Computed values

Q: What does HSE06 on r2SCAN geometries give for an In atom (bonded to 5 O; to 6 O without the defect; 2.51 Å from the defect) at an O vacancy holding two H (charge 0; as two H on metals; the missing O was bonded to 2 In, 1 Ga and 1 Zn; nearest metals Ga at 2.1 Å, In at 2.2 Å, Zn at 2.3 Å, In at 2.5 Å and Zn at 3.2 Å) in amorphous InGaZnO4 (remark: such values missed their lab check, which had only other elements; a learned potential made the glass; the sign means little, as η is near 1)?
A: The C_Q (e²qQ/h) of ¹¹⁵In is -309 MHz.

Q: What does DFT-r2SCAN give for the B_N defect in GaAl7N8 [No. 8] (ordered alloy, site 4b, coordination 3 Al + 1 Ga, mean host bond length 1.90 Å) (remark: the spin is unsure)?
A: The number of singly occupied orbitals in the +4 charge state is 0.0, the number of singly occupied orbitals in the +2 charge state is 0.0, the number of singly occupied orbitals in the +1 charge state is 3, the number of singly occupied orbitals in the 0 charge state is 2, the number of singly occupied orbitals in the -1 charge state is 1 and the number of singly occupied orbitals in the -2 charge state is 0.0.

Task: estimate the transition-state theory on ωB97M-V//r2SCAN+rVV10 result for tricarbonyl(trimethylenemethane)ruthenium adsorbed on a full inhibitor layer of 3-hexyne (bound by hexyne + H* → C6H11*; 2.5 per nm²) on amorphous HfO2 with 6.7 OH/nm² (supercell area of 1.19 nm²) (remark: not checked against measurements; one patch of a glass that a learned potential made; with estimated vibrations).
Answer: Arrhenius desorption activation energy of the intact molecule at 250 °C 0.52 eV, log10 of the rate coefficient for molecular desorption in s⁻¹ at 150 °C 11.3 and log10 of the rate coefficient for molecular desorption in s⁻¹ at 250 °C 12.5

Task: estimate the r2SCAN+rVV10 result for non-polar orthorhombic (Pbcn) HfO2 with La on 3.12% of the cation sites and Ta on 3.12% of the cation sites (stress-free, one quasi-random Hf30LaTaO64 cell) (remark: not checked against measurements).
Answer: smallest of the three pseudocubic lattice parameters 4.923 angstrom, intermediate axis length of the pseudocubic unit cell 5.214 angstrom and largest pseudocubic lattice parameter 5.715 angstrom

Q: What does r2SCAN+rVV10 give for the reaction Si-C + H2O → Si-OH + H-C of one molecule with one Si-C bond in hydrogenated amorphous silicon carbide (a-SiC:H, 42 at.% H, Si40C44H60 cell) (for cleavage of one typical Si–C bond of length 1.9 Å, Si center bound to 4 C, departing C bound to 2 H and 2 Si, angles at C of 106°, 108° and 109° to the bond) (remark: this method missed its lab check on reaction energies; the glass is a bond-switching model)?
A: The reaction free energy ΔG (T = 25 °C, p = 1 bar for each gas) is 1.41 eV, the reaction free energy ΔG (T = 400 °C, p = 1 bar for each gas) is 2.04 eV and the reaction free energy ΔG (T = 900 °C, p = 1 bar for each gas) is 2.84 eV.

Q: What does r2SCAN+rVV10 give for the reaction O-[C6H15Si]* + HfCp(NMe2)3 → O-Hf(C5H5)(NMe2)2* + [C6H15Si]NMe2 (HfCp(NMe2)3 = (cyclopentadienyl)tris(dimethylamido)hafnium) at a full inhibitor layer of butyl(dimethylamino)dimethylsilane (bound by SiMe2(nBu)(NMe2) + H* → SiC6H15* + C2H7N; 2.1 per nm²), less one molecule per cell, on amorphous SiO2 with 4.1 OH/nm² (supercell area of 1.45 nm²) (remark: not checked against measurements; from a constrained structure, not a true saddle; one patch of a glass that a learned potential made; the slab has a lower form)?
A: The E_TS relative to the separated reactants is 0.81 eV and the activation barrier relative to the adsorbed state is 1.85 eV.

Q: What does r2SCAN+rVV10 give for the etch step (*Si)2(*SiH)Si(OH) + HBr(g) → (*Si)2(*SiH)SiBr + H2O(g) (HBr replacing OH) on Si(100)-(2×1), with one OH and one H on each dimer, and every OH on the same side of the row (1.18 nm² cell) (remark: the saddle covers only a later part of the step)?
A: The r(Si-Br) at the TS, bond formed is 2.72 angstrom, the r(O-H) at the TS, bond formed is 0.98 angstrom, the bromine-hydrogen distance in the transition-state geometry, for the bond that breaks is 2.22 angstrom, the silicon-oxygen distance in the transition-state geometry, for the bond that breaks is 2.00 angstrom and the lower bound on the magnitude of the transition-state imaginary frequency is 87 cm^-1.

Q: What does HSE06 ΔSCF on r2SCAN geometries give for the Hf_In defect in bixbyite indium oxide (charge +1, on the In site with 6 O at 2.13 to 2.23 Å, atom: In with 6 O at 2.17 to 2.24 Å, 3.4 Å from the defect) (remark: such values missed their lab check, which had only other elements)?
A: The ΔE_B(In 3d) relative to the same site in the perfect lattice is 0.46 eV and the In 3d XPS chemical shift vs. the mean of all indium sites in the defect-free crystal is 0.41 eV.